Task: estimate the rVV10 result for GeSn2C2 in R3m.
Answer: formation energy 0.7 eV atom⁻¹

Task: estimate the DFT-PBE result for HfTaWC3 in C2/c.
Answer: ρ_calc 14.15 g/cm^3, mean nearest-neighbour distance 2.215 Å, a 5.508 Å, b lattice parameter 9.529 Å, lattice constant c 5.498 Å and ∠(a, c) of the conventional cell 109.6 degrees

Q: What does LAK give for WP in I41md?
A: The D(E) averaged from about 0.2 eV below to about 0.2 eV above E_F is 0.500 states/eV per atom and the Fermi velocity averaged over the Fermi surface is 4.956 10⁵ m/s.

Task: estimate the DFT (LDA) result for Sb2SeTe2 in R-3m (at the lattice parameters of Ga2SeTe2) (remark: doubtful).
Answer: D(E) averaged from about 0.2 eV below to about 0.2 eV above E_F 0.051 states/eV per atom

Q: What does HSE06@PBE give for a 2D form of tin(II) iodide?
A: The calculated energy gap is 2.6 eV.

Task: estimate the PW91 result for Ag3CuI4 in R-3m.
Answer: calculated minimum direct band gap 0.279 eV

Task: estimate the DFT (r2SCAN) result for SnC7 in R3.
Answer: formation energy 1.5 eV atom⁻¹

Q: What does DFT-PBEsol give for silver zinc tin sulfide in I-4?
A: The formation energy is -0.4 eV atom⁻¹.

Q: What does SevenNet-l3i5 (machine-learned potential) give for MgLa2SiO6 in P4/mmm (remark: without LO-TO splitting)?
A: The ω_max(Γ) is 887 cm-1.

Q: What does PET-OMAD-S (machine-learned potential) give for Hg3Zn3SSe5 in P3m1?
A: The lowest optical phonon frequency at Γ (imaginary shown as negative) is 15.33 cm-1.

Task: estimate the DFT (LDA) result for PdNiGe2 in P21/m (+3% biaxial strain in the (001) plane, other dimensions held).
Answer: mean nearest-neighbour distance 2.402 Å, minimum distance from Ni to its nearest neighbors 2.338 Å and longest Ni bond length in the first coordination shell 2.937 Å

Task: estimate the PET-OMAD-S (machine-learned potential) result for HfPtGe2 in Pmn2_1.
Answer: V/N 18 Å3/atom